Task: estimate the transition-state theory with Eckart tunneling on ωB97M-V//ωB97X-D3(BJ) result for the gas-phase protolysis SiH(CH3)3 + CH3CH2OH → Si(CH3)3(OCH2CH3) + H2 (remark: this method missed its lab check on rates).
Answer: base-10 logarithm of the high-pressure-limit probability of reaction per collision at 100 °C -24.5, base-10 logarithm of the high-pressure-limit probability of reaction per collision at 200 °C -20.5, base-10 logarithm of the high-pressure-limit probability of reaction per collision at 300 °C -17.9 and base-10 logarithm of the high-pressure-limit probability of reaction per collision at 400 °C -16.0

Task: estimate the transition-state theory with Eckart tunneling on ωB97M-V//ωB97X-D3(BJ) result for the gas-phase proton-transfer reaction Ta(NH2)2Cl3 + NH3 → Ta(NH2)3Cl2 + HCl (remark: this method missed its lab check on rates).
Answer: base-10 logarithm of the high-pressure-limit probability of reaction per collision at 100 °C -10.2, base-10 logarithm of the high-pressure-limit probability of reaction per collision at 200 °C -9.0, base-10 logarithm of the high-pressure-limit probability of reaction per collision at 300 °C -8.2 and base-10 logarithm of the high-pressure-limit probability of reaction per collision at 400 °C -7.7

Task: estimate the transition-state theory with Eckart tunneling on ωB97M-V//ωB97X-D3(BJ) result for the gas-phase reaction Mo(MeCp)(CO)(NO) + Si(CH3)(OSiH3)3 → Mo(Si(OSiH3)3)(MeCp)(CH3)(CO)(NO) (second reactant: a molecular model of a methyl; surface modeled: a low-k organosilicate) (remark: not checked against measurements; part of the path wasn't followed, so the barrier may be higher; overstated, as the saddle lies below the reactants; the pair may be trapped as a complex).
Answer: base-10 logarithm of the high-pressure-limit probability of reaction per collision at 100 °C -6.5, base-10 logarithm of the high-pressure-limit probability of reaction per collision at 200 °C -6.8, base-10 logarithm of the high-pressure-limit probability of reaction per collision at 300 °C -6.9 and base-10 logarithm of the high-pressure-limit probability of reaction per collision at 400 °C -7.0

Q: What does transition-state theory with Eckart tunneling on ωB97M-V//ωB97X-D3(BJ) give for the gas-phase ligand exchange Rh(hfac)(CO)2 + BH3 → RhH(CO)2 + BH2OC(CF3)(CHC(CF3)(O)) (hfac: hexafluoroacetylacetonate) (remark: not checked against measurements; one step's saddle wasn't found in DFT; overstated, as the saddle lies below the reactants)?
A: The base-10 logarithm of the high-pressure-limit probability of reaction per collision at 100 °C is -0.8, the base-10 logarithm of the high-pressure-limit probability of reaction per collision at 200 °C is -1.6, the base-10 logarithm of the high-pressure-limit probability of reaction per collision at 300 °C is -2.1 and the base-10 logarithm of the high-pressure-limit probability of reaction per collision at 400 °C is -2.4.